Q: What does RPBE on rescaled r2SCAN geometries give for a free-standing (001) slab, 1.71 nm thick, of tantalum phosphide in I41md, tetragonal (thickness: 12 atomic layers, surfaces: nonequivalent, top termination: Ta) (remark: this method missed its lab check on elements' work functions)?
A: The average work function of the top and bottom surfaces is 4.59 eV.